Simulation summary

Within PBE+D3(BJ), cesium silver indium chloride double perovskite [No. 225] is found to have a lowest optical phonon at the zone centre (negative if imaginary) of 39.75 cm⁻¹.

Al3In2P3Sb2 [Cm] was studied in PBEsol, where its density equals 4.184 g/cm³, its mean distance to the nearest neighbour equals 2.470 Å, its lattice constant a equals 13.83 Å, its lattice constant b equals 4.175 Å, its lattice constant c equals 10.20 Å and its β of the conventional cell equals 119.4 °.

Within PBEsol, carbon [No. 227] ((001)-plane biaxial strain: +1%) is found to have a calculated band gap of 3.66 eV. In experiments on unstrained C (diamond, Fd-3m), the band gap is 5.5 eV (298 K).

Within AM05, MgZnSe2 [Fd-3m] is found to have a calculated band gap of 0.35 eV.